First-principles data

ZrSi3CGe3 (No. 25) by DFT-PBEsol → E_form 0.08 eV per atom
Hg3Cd3SSe5 (No. 156) by DFT-PBEsol (remark: doubtful: it includes the strain energy of another functional's geometry) → E_form -0.36 eV per atom
PbTiSr2O6 (No. 87) by vdW-DF2 (remark: doubtful: it includes the strain energy of another functional's geometry) → E_form -2.64 eV per atom
CaTi2SnS6 (P4/mmm) by DFT-PBE → E_form -1.00 eV per atom
Ga3Ge (Pm-3m) by DFT (LDA) (remark: doubtful: it includes the strain energy of another functional's geometry) → E_form 0.16 eV per atom
NaBTe2 (Amm2) by DFT-PBEsol (remark: doubtful: it includes the strain energy of another functional's geometry) → E_form 0.03 eV per atom
AlB3N2As2 (No. 156) by SevenNet-0 (machine-learned potential) → E_form -0.21 eV per atom
In2NP (No. 187) by PBE+D3(BJ) → E_form 0.72 eV per atom
ZrSi4C5 (No. 160) by SevenNet-l3i5 (machine-learned potential) → E_form -0.10 eV per atom
GeGa2Se2Te2 (No. 119) by DFT-PBE → E_form -0.16 eV per atom
Al3Zr3C5 (No. 194) by DFT-r2SCAN → E_form -0.76 eV per atom
Fe2Ta4S5Se5 (Cm), spins ferromagnetic by DFT (LDA) (remark: doubtful: it includes the strain energy of another functional's geometry) → E_form -0.91 eV per atom
Al5B2As7 (R3m) by SCAN (remark: doubtful: it includes the strain energy of another functional's geometry) → E_form -0.27 eV per atom
Fe4Mn (No. 166) by revTPSS (remark: doubtful) → E_form 0.18 eV per atom
Al6GaP7 (No. 160) by DFT-r2SCAN → E_form -0.72 eV per atom
Sn2Ag3Co3 (No. 25) by MACE-MPA-0 (machine-learned potential) → E_form 0.22 eV per atom